Computed values

near-interface Ge dangling-bond defect backed by one Ge and two Si at SiO2 on relaxed Si0.75Ge0.25(001), 1.4 Å into the Si0.75Ge0.25 from interface 1, total charge +1, reaction: Ge-H + H in a bond of the channel → bare Ge + H2
functional: HISS
remark: one path at one site in one model; the same calculation in HSE06 missed its lab check
energy of the transition state relative to the neutral dangling bond alone, H2 in the gas and a hole at the valence edge of Si0.75Ge0.25: 0.79 eV
energy of the final state relative to the neutral dangling bond alone, H2 in the gas and a hole at the valence edge of Si0.75Ge0.25: -0.11 eV